At the AMSET without the carriers' screening of phonons (r2SCAN's bands fitted to HSE06's, with spin-orbit coupling) level, Na2In2Bi2Sb5As [Pmn21, no. 31] shows a mobility with 10¹⁹ electrons per cm³ at 600 K by AMSET of 35 cm²/(V s).